With optB86b-vdW on r2SCAN geometries, we obtain for Y on Zr's site in ZrB2 [P6/mmm] (rich limits set by the pure elements or spontaneous vacancies, ignoring other compounds) (remark: not checked against measurements; may not be converged with the cell's size) a solution energy of Y under Zr-rich conditions, relative to bulk Y of 1.10 eV and a solution energy of Y under B-rich conditions, relative to bulk Y of -2.05 eV. Calculations on the reaction N(g) → N(surface) on N-covered InP(110) at a coverage of 4.1 N atoms/nm², starting from the clean surface (1.47 nm² surface cell) with rev-vdW-DF2//r2SCAN+rVV10 (remark: r2SCAN+rVV10 missed its lab check on metals; a rebuilt layer, which a real surface needn't reach) yield a mean energy of reaction for building up this coverage from zero of -5.05 eV. With ωB97X-D3(BJ), we obtain for the gas-phase silylation Pt(CH3)2(1,5-C8H12) + SiHCl3 → Pt(SiCl3)(CH3)(1,5-C8H12) + CH4 (cod: 1,5-cyclooctadiene) an entropy of reaction at 298 K and 1 bar of -25.9 J/(mol K) and a zero-point energy difference (products minus reactants) of 1.5 kJ mol⁻¹. Calculations on an O atom (bonded to 1 Ga and 2 Zn; 3.01 Å from the defect) (the lower in shift of 2 such) at an O vacancy holding one H (charge -1; as H on metal; the missing O was bonded to 1 Ga and 2 Zn; nearest metals Ga at 1.8 Å, Zn at 1.9 Å, Zn at 2.5 Å, Ga at 2.9 Å and Zn at 3.4 Å) in amorphous oxide with a metal composition of In:Ga:Zn = 1:3:6 with DFT-r2SCAN (remark: not checked against measurements; a learned potential made the glass; it may ionize in a larger cell; metals trap two of the electrons, and in HSE06 such forms are almost never as stable as charge +1; without the cell's charged background, about 0.2 eV higher per unit of positive charge; with the core hole its sign may differ) yield an initial-state chemical shift of the O 1s binding energy from its mean in the defect-free film of -0.37 eV and an O 1s binding energy shift without final-state effects, relative to the same atom in the absence of the defect of 0.07 eV.